Calculated properties

With optB86b-vdW on r2SCAN geometries, we obtain for Mg impurity in W₂C in P3̄1m, No. 162 (chemical-potential range limited by precipitation of the pure elements or by vacancies forming spontaneously, without other compounds as competing phases) (remark: the same calculation in r2SCAN missed its lab check) a W-rich equilibrium activation enthalpy of diffusion via V_W, with its most stable site as the zero of energy of 4.73 eV and a Q (V_W mechanism, equilibrium, C-rich, from the most stable site) of 4.65 eV.